Sn-site Sb (Sb_{Sn}) in CrZnSnSe4 in Imma, #74 (on 1 of 4 sublattice sites) was studied in r2SCAN, where its lattice constant a equals 7.730 Å, its lattice constant b equals 7.741 Å, its lattice constant c equals 10.97 Å, its mean distance from the doped site to its 6 nearest neighbours equals 2.810 Å and its change in volume per atom equals 0.611 %.